Formula, Symmetry, Case, Theory, Result
AgSbCl4, P3m1, -, LDA, conduction-band effective mass 2.12 m0
MoReC2Se2, P2/m, keeping the MoCrC2Se2 lattice, r²SCAN, DOS near E_F (about ±0.2 eV) 0.310 states/eV per atom